The Li-Ca pair (Li(i)–Ca(Hf)) in monoclinic hafnium oxide (charge 0, spin 1/2, about C1 symmetry, nucleus: Hf with 7 O at 2.05 to 2.24 Å, 2.12 Å from the atom with the most spin) was studied in PBEsol on HSE06 geometries (remark: this charge is never the stable one; the isotropic part lacks core polarization), where its isotropic hyperfine coupling constant of ¹⁷⁷Hf equals -11.8 MHz and its axial part (A∥ − A_iso)/2 of the ¹⁷⁷Hf hyperfine tensor equals -0.37 MHz. S on Ge's site in zinc-blende GeSi (space group F-43m) (ordered model, neutral) was studied in r2SCAN (remark: rough, as its electronic state depends on the k-points; rough, as a distortion around the defect is nearly unstable; sensitive to a small gap between the defect's levels), where its spring constant for stretching between sulfur and the closest silicon atom equals 2.3 eV/Å² and its radial force constant kr between S and each of the 2nd to 4th closest neighbouring Si atoms equals -0.1 eV/Å². An O atom (bonded to C, and to Al of the surface) of intact adsorbed W(CO)6 on F/a-Al2O3 at 7.2 F atoms nm⁻² (surface concentration Γ = 0.90 nm⁻²) was studied in r²SCAN ΔSCF on r²SCAN+rVV10 geometries (remark: its lab check passed, but had no case like this; one small patch, and a learned potential made the glass; the surface is metastable, as it has a lower form), where its EB(O 1s) (adsorbate-free surface E_vac = 0, calibrated to one experimental line) equals 540.36 eV, its ΔBE(O 1s) vs. the substrate peak equals 2.64 eV, its ΔBE_initial(O 1s) vs. substrate peak equals 3.01 eV and its final-state contribution to the O 1s core-level shift relative to the substrate peak equals -0.37 eV. Within rev-vdW-DF2, the band of the O-H stretch of OH bonded to Si (one mode per cell) at the reacting site after the step O-HfCl3* + H2 → O-HfHCl2* + HCl (earlier: HfCl4 binds at O-H and loses Cl as HCl) on α-cristobalite SiO2(101) with 4.9 single silanols per nm² (1.6 nm² cell) (remark: not checked against measurements; the product may have lower forms) is found to have an IIR per cell (E ⊥ surface) of 53 km/mol. Within optB88-vdW//rev-vdW-DF2, TiI4 adsorbed on Al-terminated Al3Ti(110) precovered with 7.1 CH3 per nm² (1.4 nm² cell) (remark: the layer has a lower arrangement that the search missed; the search may have missed a lower arrangement of the layer; the layer is metastable; a rough estimate, and no saddle; the path's top lies elsewhere) is found to have an energy required to push the molecule through the adsorbed layer, relative to the gas of 1.30 eV. the reaction HCHO* → HCO* + H* on Ru(0001) precovered with 11.8 O per nm² (1.02 nm² cell) was studied in rev-vdW-DF2 (remark: this method missed its lab check on clean surfaces' barriers; the barrier may be too high, as the path starts above the reactants' lowest state; any barrier to entering the layer is left out), where its TS energy vs. gas-phase reactant equals 0.13 eV. Within HSE06 on r²SCAN geometries, an O atom (bonded to 4 Zn at 1.95 to 2.06 Å) in non-crystalline Ga-Zn oxide of metal composition Ga:Zn = 1:1 (no defects, quench #7) (remark: such values missed their lab check; a learned potential made the glass) is found to have an oxygen-17 quadrupolar coupling C_Q of -1.46 MHz. Within RPBE//r²SCAN+rVV10, the ligand transfer F* + SiCl4 → Cl* + SiFCl3, which hands Cl to a top Zr atom (originally bonded to 5 F and 3 O; already with 1 Cl in place of as many F) on ZrO2(-111) (monoclinic, fluorinated surface, 18.0 F/nm²) (1.33 nm² supercell) (remark: not checked against measurements; the starting surface has a lower form; the surface is metastable, as it has a lower form) is found to have an adsorption energy of the unreacted molecule (negative = exothermic) of 0.34 eV, a reaction energy to the adsorbed products, referenced to the separated reactants, excluding desorption of 1.74 eV and a ΔE (separated reactants → separated products, most stable surface structure found) of 0.30 eV. The H-Sc pair (H(i)–Sc(Al)) in aluminum nitride (charge -1, atom: Al with 1 H at 1.78 Å and 4 N at 1.88 to 1.96 Å, 1.8 Å from the defect) was studied in PBEsol ΔSCF on r²SCAN geometries (remark: such values missed their lab check, which had only other elements), where its Al 2p binding energy shift with respect to the pristine bulk equals -0.74 eV. An O atom (bonded to 3 In; 2.98 Å from the defect) at an O vacancy holding one H (charge -1; as H on metal; the missing O was bonded to 2 In and 2 Zn; nearest metals Zn at 2.0 Å, In at 2.0 Å, Zn at 2.2 Å, In at 2.4 Å and Zn at 3.1 Å) in amorphous indium gallium zinc oxide with an atomic ratio of In:Ga:Zn = 5:1:6 was studied in r2SCAN (remark: such values missed their lab check; a learned potential made the glass; it may ionize in a larger cell; metals trap two of the electrons, and in HSE06 such forms are almost never as stable as charge +1), where its oxygen-17 quadrupolar coupling C_Q equals 4.75 MHz and its quadrupolar asymmetry parameter ηQ equals 0.21. the gas-phase ligand exchange Co(Me-amd)2 + BH3 → CoH(Me-amd) + BH2N(C(CH3)(NCH3))(CH3) (Me-amd: N,N'-dimethylacetamidinate) was studied in transition-state theory with Eckart tunneling on PW6B95-D3(BJ)//ωB97X-D3(BJ) (remark: not checked against measurements; in ωB97M-V at 300 °C it's limited by collisions, so only an upper bound; a far lower saddle may exist; overstated, as the saddle lies below the reactants; the pair may be trapped as a complex; a second search found a slower path, over a saddle), where its log10 rate constant (cm3 molecule-1 s-1, 100 °C, high-P limit) equals -9.2, its log10 rate constant (cm3 molecule-1 s-1, 200 °C, high-P limit) equals -9.2, its log10 rate constant (cm3 molecule-1 s-1, 300 °C, high-P limit) equals -9.1 and its log10 rate constant (cm3 molecule-1 s-1, 400 °C, high-P limit) equals -9.2. Within DLPNO-CCSD(T)/CBS//B3LYP-D4 plus ωB97M-V/SMD solvation with no outer waters, the equilibrium [TaO(OH)4(H2O)]⁻ + C2H6O2 ⇌ [Ta(C2H4O2)(OH)4]⁻ + 2 H2O in aqueous solution (ligand, in any protonation state: ethylene glycol) (remark: not checked against measurements, and ωB97M-V/SMD's mean absolute error on binding constants is 9.3 log units) is found to have a log K at 25 °C of 2.4. the reaction Ni(tmeda)Cl2* → Ni(tmeda)Cl* + Cl* on Al/Ni-terminated NiAl(110) precovered with 5.5 C2H5 per nm² (1.64 nm² cell, tmeda: tetramethylethylenediamine) was studied in rev-vdW-DF2 (remark: this method missed its lab check on clean surfaces' barriers; the layer has a lower arrangement that the search missed; the saddle has no imaginary mode on a rigid slab; the layer rearranges into a higher form than its reference, and a lower one may exist; the search may have missed a lower arrangement of the layer; it binds differently on the clean surface), where its ΔEa,app (covered − clean), with gas-phase reference states equals 0.86 eV. The bound Cl–vacancy pair, with the vacancy on the Ti site, in titanium disilicide (space group Cmcm) was studied in PBEsol on rescaled r²SCAN geometries (remark: not checked against measurements), where its log₁₀(N_vac/N_host) for a trapped Cl fraction of 0.5 at T = 100 °C equals -42.4, its log₁₀(N_vac/N_host) for a trapped Cl fraction of 0.5 at T = 400 °C equals -23.9 and its log₁₀(N_vac/N_host) for a trapped Cl fraction of 0.5 at T = 800 °C equals -15.4. Within r²SCAN+rVV10, initially clean Si(111)-(2×2) adatom–rest-atom surface after adsorption of 7.8 I atoms per nm² (1.53 nm² supercell) (remark: a rebuilt layer, which a real surface needn't reach) is found to have a mean QTAIM (Bader) atomic charge of added I bonded to 1 Si of -0.51 e and a mean length of the I-Si bonds formed by added I with Si coordination number 1 of 2.467 Å. Within RPBE, a regular Al-O bond near the interface of amorphous Al2O3 on SnO(001) (0.4 Å into the amorphous Al2O3 from interface 1, total charge 0, reaction: Al-O + H2O → Al-OH + H-O) (remark: one path at one site in one model; may include a change elsewhere in the stack; not checked against measurements) is found to have an initial-state energy on the reaction path, measured from the bare neutral site and isolated H2O of 1.73 eV, an ETS relative to neutral site + H2O(g) of 2.06 eV and a formation energy of the final state from the neutral site and gas-phase H2O of 1.71 eV. the gas-phase protolysis MoCl4F + HF → MoCl3F2 + HCl was studied in ωB97M-V//ωB97X-D3(BJ) (remark: this method missed its lab check on transition metals' reaction enthalpies), where its enthalpy of reaction at 298 K equals -14.1 kJ mol⁻¹, its reaction free energy ΔG at 100 °C and 1 bar equals -15.1 kJ mol⁻¹, its reaction free energy ΔG at 200 °C and 1 bar equals -15.4 kJ mol⁻¹, its reaction free energy ΔG at 300 °C and 1 bar equals -15.7 kJ mol⁻¹ and its reaction free energy ΔG at 400 °C and 1 bar equals -16.0 kJ mol⁻¹. A Ga atom (bonded to 4 O; 3.90 Å from the defect) at an O vacancy holding one H (charge +1; as H on metal; the missing O was bonded to 4 In; nearest metals In at 2.1 Å, In at 2.2 Å, In at 2.6 Å, In at 2.6 Å and In at 3.7 Å) in amorphous indium gallium zinc oxide with an atomic ratio of In:Ga:Zn = 3:1:1 was studied in HSE06 on r²SCAN geometries (remark: such values missed their lab check; a learned potential made the glass; the sign means little, as η is near 1), where its ⁷¹Ga QCC (C_Q) equals -26.0 MHz. Within r²SCAN on HSE06 geometries, the H-Mg pair (H(i)–Mg(B)) in hexagonal boron nitride (at the measured lattice, charge -1, spin 1/2, about Cs symmetry, nucleus: H with 1 N at 1.02 Å and 1 Mg at 2.07 Å, part of the defect, 4.12 Å from the atom with the most spin) (remark: this charge is never the stable one) is found to have an isotropic component of the ¹H hyperfine tensor of -2.36 MHz, a T(¹H) (A∥ = A_iso + 2T) of 2.25 MHz and a ∫(ρ↑ − ρ↓) dV over the atom's Voronoi cell of 0.004 electrons. A C atom (in C2H5O; bonded to 3 H and C) of reacted EtOH (split into C2H5O (on Y) and H (on O)) on hydroxylated bixbyite Y2O3(111), with 3.1 bridging OH per nm² (coverage 0.52 per nm²) was studied in r²SCAN ΔSCF on r²SCAN+rVV10 geometries (remark: not checked against measurements; other products may be lower), where its C 1s CLS vs. C bonded to 3 H and C in gas-phase ethanol equals -1.69 eV, its initial-state part of the C 1s shift (relative to C bonded to 3 H and C in gaseous EtOH) equals -0.14 eV and its final-state (screening) part of the C 1s shift (relative to C bonded to 3 H and C in gaseous EtOH) equals -1.55 eV. Within r²SCAN molecular dynamics, the recoil ejection of SiF2(NH2)(NH3) from the surface of reconstructed amorphous Si3N4 with NH2 and NH, plus 6.9 HF per nm² (kick along the outward normal to the group fragment of 1 Si, 2 F, 2 N and 5 H as a whole, which has 1 Si-N bond to the surface and whose Si lies 1.24 Å below the highest atom, 1.16 nm² cell at 0 K, one trajectory after a recoil of 7.98 eV, the departing fragment being the kicked atoms with any ligands that hung on them, less any that have broken away) (remark: may be off, as the trajectory didn't conserve energy well; a learned potential made the glass) is found to have a surface-normal kinetic energy of the escaping fragment at 379.7 fs of 0.06 eV. cobalt at the Σ5 [001](310) symmetrical tilt grain boundary in fcc iridium (substitutional at Ir site, 4.28 solute atoms/nm²) was studied in r²SCAN + Landauer transport (remark: this method missed its lab check on pure metals' clean boundaries; the solute hardly binds there; the solute's site lies off the boundary plane; the functionals differ widely on the added resistance; what a magnetic solute adds depends strongly on the functional; may not be converged), where its specific resistance, ↑ spin channel only equals 1.69 fΩ m² and its specific resistance of the spin-down channel equals 1.70 fΩ m². Within PBEsol on rescaled r²SCAN geometries, the bound Ar–vacancy pair, with the vacancy on the N site, in tantalum nitride (space group P-62m) (remark: not checked against measurements; the small cell strains the interstitial, raising its energy) is found to have a log₁₀(N_vac/N_host) for a trapped Ar fraction of 0.5 at T = 100 °C of -28.4, a log₁₀(N_vac/N_host) for a trapped Ar fraction of 0.5 at T = 400 °C of -16.0 and a log₁₀(N_vac/N_host) for a trapped Ar fraction of 0.5 at T = 800 °C of -10.3. the reaction (CH3)2NNH2* → CH3N(CH2)NH2* + H* on Mo(110) precovered with 3.6 PF3 per nm² (1.12 nm² cell) was studied in r²SCAN+rVV10//rev-vdW-DF2 (remark: the same calculation in rev-vdW-DF2 missed its lab check on clean surfaces' barriers; any barrier to entering the layer is left out), where its TS energy vs. gas-phase reactant equals -1.74 eV.